Calculated properties

Formula, System, Theory, Remark, Solution energy (taking up bixbyite Dy2O3 and giving off monoclinic HfO2) [eV per Dy], Absolute change in vacuum-level offset upon doping [eV]
a free-standing (101) film of 6 cation layers cut from tetragonal (P42/nmc) HfO2, "indexed on a 3.6 × 3.6 × 5.2 Å cell, bare, doped with 2 Dy for Hf and 1 O vacancy per 45 Å² cell, dopants in the middle layers", PBEsol on r2SCAN+rVV10 geometries, not checked against measurements; the doped film is only metastable, -0.232, 0.37